formula & method & remark & length of the Al–O bond in the adsorbed state [Å] & length of the C–O bond in the adsorbed state [Å] \\
\hline
Al(CH3CH(CH2)CH3)2(CH3O) adsorbed on Al-terminated D023-ZrAl3(110) & rev-vdW-DF2 & some starts fell apart, so it may be short-lived & 1.88 & 1.43 \\